Calculated properties

BaSrZr₂O₆ (barium strontium zirconium oxide) (P4/mmm), at 8 GPa by PBE0@PBE → calculated lowest direct band-gap energy E_dir 6.149 eV
K6SiTe (Pmmm) by PET-MAD-S 1.6 (machine-learned potential) (remark: without LO-TO splitting) → highest Γ-point phonon frequency 158 cm⁻¹